Simulation summary

| formula | system | method | remark | IIR per cell (E ⊥ surface) [km/mol] |
|---|---|---|---|---|
| α-cristobalite SiO2(101) slab bearing 4.9 single silanols (≡Si-OH) per square nanometer of surface | band of the bend of OH bonded to Si (mixed with the Si-O stretch of OH bonded to Si; the lower in wavenumber of 2 such; 3 modes per cell) at the reacting site after the step O-H* + Hf(OiPr)4 → O-Hf(OiPr)3* + iPrOH, cell area 1.6 nm² | r²SCAN+rVV10 | not checked against measurements; the product may have lower forms | 180 |